Formula & Symmetry & Theory & Result \\
\hline
Rh5Zn3 & Cmmm, #65 & r²SCAN & plasma frequency 3.56 eV; rms Fermi velocity 2.78 ×10⁵ m/s; resistivity times mean free path 12.0 ×10⁻¹⁶ Ω m²; lowest plasma frequency 3.23 eV; highest plasma frequency 3.97 eV; resistivity times mean free path along best axis 9.86 ×10⁻¹⁶ Ω m² \\
C18H12F4I2N2 & P-1 & r2SCAN+rVV10 & electrons per atom (filled shells, C 2p) 2.7; band centre from the valence band top (filled shells, C 2p) -5.10 eV; electrons per atom (filled shells, H 1s) 0.7; band centre from the valence band top (filled shells, H 1s) -5.66 eV; electrons per atom (filled shells, N 2p) 3.6; band centre from the valence band top (filled shells, N 2p) -3.88 eV \\
BaNd2Mo4O16 & C2/c, #15 & r²SCAN & energy of formation -2.73 eV per atom \\
La2Ni2Ge & Immm, #71 & r²SCAN & mean Bader charge (La) 1.24 e; mean Bader charge (Ni) -0.72 e; mean Bader charge (Ge) -1.04 e \\